{"formula": "ZrSn2O6", "sg": "P-31m", "xc": "LDA", "heat of formation [eV per atom]": -2.55}
{"formula": "Sn2GeSTe2", "sg": "P3m1", "case": "pressurized to 4 GPa", "xc": "r2SCAN", "volume [Å3/atom]": 26.1}
{"formula": "KN3", "sg": "R-3m", "xc": "AFQMC", "E_coh [eV per atom]": 3.896}
{"formula": "ZrTi3S8", "sg": "R-3m", "case": "at 3 GPa", "xc": "GFN1-xTB (tight binding)", "volume [Å3/atom]": 18.1}
{"formula": "GeSi7", "sg": "Amm2", "xc": "PET-OMAD-S (machine-learned potential)", "bulk modulus K [GPa]": 85}
{"formula": "Sr6SeTe5", "sg": "C2/m", "xc": "HSE06", "volume [Å3/atom]": 36.4}
{"formula": "BiIn2LaTeS3", "sg": "Pm", "xc": "PET-OMat-S (machine-learned potential)", "bulk modulus K [GPa]": 26}
{"formula": "AlB2N3", "sg": "P63mc", "case": "at 8 GPa", "xc": "r2SCAN", "volume [Å3/atom]": 7.2}
{"formula": "ordered In0.5Ga0.5Sb", "sg": "Pmm2", "xc": "PBEsol", "volume [Å3/atom]": 25.0}
{"formula": "ordered Sn0.4Si0.6", "sg": "Imm2", "xc": "r2SCAN", "volume [Å3/atom]": 25.6}
{"formula": "GaV2C", "sg": "P6_3/mmc", "xc": "HISS", "density of states within about 0.2 eV of the Fermi energy [states/eV per atom]": 0.409}
{"formula": "AuCuRb2C4", "sg": "Pmmm", "xc": "HSE06", "calculated bandgap energy [eV]": 3.07}